First-principles data

With DFT-r2SCAN, we obtain for spinel CdAl2O4 in Fd-3m a crystallographic density D_x of 5.22 g/cm3, a decomposition energy ΔE_d (compound minus competing phases) of 28 meV per atom and an atomization energy per atom of 5.49 eV per atom.
Calculations on hexagonal Sc6FeInTe in P-6 with DFT-PBEsol yield a crystallographic density D_x of 4.96 g/cm3, a decomposition energy ΔE_d (compound minus competing phases) of 7 meV per atom and a density of states at the Fermi level of 1.00 per eV per atom.
With DFT-r2SCAN, we obtain for post-perovskite CaPtO3 a crystallographic density D_x of 8.23 g/cm3, a decomposition energy ΔE_d (compound minus competing phases) of -16 meV per atom and an atomization energy per atom of 5.05 eV per atom.
With DFT-r2SCAN, we obtain for Fe3Co2 in I4/mmm a crystallographic density D_x of 8.24 g/cm3, a decomposition energy ΔE_d (compound minus competing phases) of 3 meV per atom, an atomization energy per atom of 4.88 eV per atom and a density of states at the Fermi level of 0.34 per eV per atom.